Computed values

compound  symmetry  case  method  remark  e²qQ/h for ²⁵Mg [MHz]  N↑ − N↓ in the atom's Voronoi cell [electrons]
cubic magnesium oxide (MgO)  Fm-3m, #225  phosphorus at the oxygen position, charge +2, spin 1/2, about C2 symmetry, nucleus: Mg with 5 O at 1.93 to 2.18 Å and 1 P at 2.41 Å, 2.41 Å from the atom with the most spin, mean of 2 alike  PBEsol on HSE06 geometries  this charge is never the stable one  -4.51  0.062